Al_In + F near the interface of amorphous HfO₂ on amorphous In₂O₃ (0.3 Å into the amorphous In2O3 from interface 1) was studied in HSE (remark: one site in one model; its depth differs with its charge; not checked against measurements), where its Eb(F) at constant q = 0 (vs. free F atom, Eb > 0 means bound) equals 1.86 eV.